HSE06-D3(BJ)//r2SCAN+rVV10 gives the etch step (*N)SiF3 + HF(g) + HF(g) → *NH + HF(g) + SiF4(g) (HF breaking the last Si-N back bond, with a second HF as the proton's relay; once the site has reacted with 2 HF) on amorphous Si$_3$N$_4$ functionalized with NH$_2$ (4.3/nm²) and NH (4.3/nm²) (surface Si with pre-reaction bonds to F of 1.57, 1.58 and 1.59 Å and to N of 1.68 Å, of which the 1.68 Å one breaks, lateral cell area 1.16 nm²) (remark: not checked against measurements; a better way to the gas may need less; its edge-sharing tetrahedra may be unusually reactive; one patch of a glass that a learned potential made; one site of one small amorphous model; the by-product is still bonded; the reference surface relaxed to a lower form; the surface is metastable, as it has a lower form) a desorption energy of both gaseous products of 0.71 eV.